formula; space group; case; method; remark; result
LaPdCuGa; R3m, #160; -; r2SCAN meta-GGA; -; enthalpy of formation -0.61 eV per atom
V5GaAl2; -; (100) film, about 9 Å thick ({110} on the underlying tetragonal axes), with In for the outermost Al; SCAN+rVV10; -; electronic density of states near the Fermi level (within about 0.2 eV) 0.785 states/eV per atom
LiAg2PSe4; I-42m, #121; -; HSE06 hybrid DFT; -; "ρ_calc 4.723 g cm⁻³; average distance from each atom to its closest neighbor 2.382 angstrom; cell length a 5.958 angstrom; unit-cell edge length c 11.28 angstrom; average distance from Li to its 4 nearest neighbors 2.688 angstrom; average distance from Ag to its 4 nearest neighbors 2.644 angstrom"
Sr4SSe3; P2/c; neutral Sr vacancy (next to 2 S and 4 Se), 32-atom cell, from the pure elements; r2SCAN meta-GGA; -; formation energy E_f 7.66 eV
KNa4CuO2Se; P4/mmm, #123; antimony substituting for selenium, 1/4 substitution; GGA-PBEsol; -; "total spin moment ms of the cell 0.999 Bohr magnetons; largest single-site spin moment (m_max) 0.231 Bohr magnetons"
La2Rh; R-3m, #166; -; PET-OMat-S (machine-learned potential); -; "polycrystalline shear modulus in the Voigt-Reuss-Hill approximation 10.45 GPa; Hill-averaged Young's modulus 26.73 GPa; stiffness matrix element C11 55.13 GPa; stiffness matrix element C12 26.06 GPa; stiffness matrix element C13 18.10 GPa; stiffness matrix element C33 13.78 GPa"
Ag10FeCu5; P4mm; middle pair; SevenNet-0 (machine-learned potential); -; defect–defect interaction energy (negative if attractive) -0.006 eV
LiPoO2Br; P21/m, #11; (001) face, d_slab = 21.5 Å; HISS; doubtful: it includes the strain energy of another functional's geometry; surface energy 0.89 J/m2